Computed values

AM05+U predicts that Gd3ScO in Pm-3m, no. 221 (under 4.5 GPa) (remark: not the ground state) has a magnetic moment of 4.41 μ_B/atom.
HSE12s gives Cd2Fe3Si in R-3m, no. 166 a magnetic moment of 1.47 μ_B/atom.
TM predicts that Zr2Co2Ag in Immm, no. 71 (under biaxial strain of -1.5% in the (001) plane) has a magnetic moment of 0.14 μ_B/atom.
HSE predicts that Sc2MnAgC in P4/mmm (+1.5% uniaxial strain along [001]) has a magnetic moment of 0.00 μ_B/atom.
LDA gives CrSn2 in P6222, no. 180 (remark: not the ground state) a magnetic moment of 1.17 μ_B/atom.
BLYP predicts that RhCo4 in I4/m, no. 87 has a magnetic moment of 1.53 μ_B/atom.
GGA-PBEsol predicts that Zr2Ta2CoIrSi4 in C222, no. 21 has a magnetic moment of 0.10 μ_B/atom.
OFR2 predicts that VMo3Ru4 in P-6m2 has a magnetic moment of 0.13 μ_B/atom.